{"formula": "BCl3 adsorbed on bare IrO2(110)", "case": "coverage 0.83 per nm², intact", "xc": "vdW-DF2", "remark": "the thin slab distorts; at best metastable, as a reacted form is lower in r2SCAN+rVV10", "shortest bond length between an Cl atom of the adsorbate and an Ir atom of the surface [Å]": 2.43}